Simulation summary

When Sn3AgPd4Ba2 (No. 115) is calculated with r2SCAN, the L* is 77, the CIELAB a* is 3, the b* (CIELAB color) is 13 and the C* is 13.

When In6NiMgSr2 (No. 164) is calculated with r2SCAN, the L* is 80, the CIELAB a* is 0.00, the b* (CIELAB color) is -3 and the C* is 3.

We ran r2SCAN+rVV10 on YTe2 (No. 12) and found that its L* is 67, its CIELAB a* is 1, its b* (CIELAB color) is 0.00 and its C* is 1.

When Y5PS4 (No. 87) is calculated with r2SCAN, the L* is 78, the CIELAB a* is 9, the b* (CIELAB color) is 76 and the C* is 76.

We ran r2SCAN on Ga2InAg5 (No. 71) and found that its L* is 91, its CIELAB a* is 0.00, its b* (CIELAB color) is 1 and its C* is 1.

We ran r2SCAN on GaCu2Sr2 (No. 15) and found that its L* is 84, its CIELAB a* is -2, its b* (CIELAB color) is 7 and its C* is 7.

We ran r2SCAN on In3RhMg3Ge2 (No. 189) and found that its L* is 81, its CIELAB a* is 2, its b* (CIELAB color) is -1 and its C* is 2.

When IrNiBaP2 (No. 119) is calculated with r2SCAN, the L* is 62, the CIELAB a* is 7, the b* (CIELAB color) is -2 and the C* is 7.

We ran r2SCAN on Co3YC (No. 221) and found that its L* is 76, its CIELAB a* is 1, its b* (CIELAB color) is 8 and its C* is 8.

We ran r2SCAN on Cu2CaGe (No. 194) and found that its L* is 76, its CIELAB a* is 5, its b* (CIELAB color) is 11 and its C* is 12.

When Al6Zn2Mg (No. 12) is calculated with r2SCAN, the L* is 95, the CIELAB a* is -1, the b* (CIELAB color) is -1 and the C* is 2.

When RuCr3Nb4 (No. 47) is calculated with r2SCAN, the L* is 82, the CIELAB a* is -2, the b* (CIELAB color) is 0.00 and the C* is 2.

We ran r2SCAN on V3Hf2Ge (No. 194) and found that its L* is 77, its CIELAB a* is 2, its b* (CIELAB color) is 1 and its C* is 3.

When Bi4Au2Ba (No. 136) is calculated with r2SCAN+rVV10, the L* is 82, the CIELAB a* is -2, the b* (CIELAB color) is 3 and the C* is 3.

When PdRhNi2 (No. 139) is calculated with r2SCAN, the L* is 88, the CIELAB a* is -1, the b* (CIELAB color) is 3 and the C* is 3.

We ran r2SCAN on Y2MgIr3Ge4 (P-4m2) and found that its L* is 73, its CIELAB a* is 6, its b* (CIELAB color) is 6 and its C* is 9.